{"formula": "ScIr4Ga3", "sg": "P4/mmm", "xc": "r2SCAN", "interband ε2 (0.5 eV)": 77, "interband ε2 (0.75 eV)": 43, "interband ε2 (1 eV)": 19, "interband ε2 (1.25 eV)": 14, "interband ε2 (1.5 eV)": 14, "interband ε2 (2 eV)": 17}